compound	space group	case	method	remark	result
the gas-phase dissociative ionization e⁻ + SnCl2(OiPr) → SnCl(OiPr) + Cl⁺ + 2 e⁻	-	-	r2SCAN-D4//ωB97X-D3(BJ)	not checked against measurements	thermochemical threshold energy at 0 K 15.05 eV
H-saturated Si(110) (one H bonded to each top Si atom) after 1.6 HCl per nm² have been adsorbed	-	cell area 1.25 nm²	RPBE//r2SCAN+rVV10	a rebuilt layer, which a real surface needn't reach; r2SCAN+rVV10 missed its lab check on level shifts	shift of the vacuum level from the unmodified surface (against the potential deep in the slab) 0.33 eV
amorphous oxide of Ga and Zn in the atomic ratio 1:2	-	O atom (bonded to 1 Ga and 2 Zn; 2.59 Å from the defect) at interstitial H (charge -1; as H on metal; nearest metals Ga at 1.5 Å, Zn at 2.2 Å, Zn at 2.3 Å, Zn at 2.9 Å and Zn at 3.4 Å)	r2SCAN	not checked against measurements; a learned potential made the glass; usually not the lowest form at this charge; without the cell's charged background, about 0.2 eV higher per unit of positive charge; with the core hole its sign may differ	initial-state O 1s binding-energy shift (relative to its element's mean in the defect-free film) -0.18 eV; initial-state O 1s binding-energy shift (relative to the same atom without the defect) -0.28 eV
C	P6$_{3}$/mmc, No. 194	graphite-type structure, (0001)[1$\bar{1}$00] shear, all other stress components relaxed	rev-vdW-DF2	not checked against measurements; so low a stress is rough, and there may be a later peak	engineering shear strain at the peak stress 6.6 %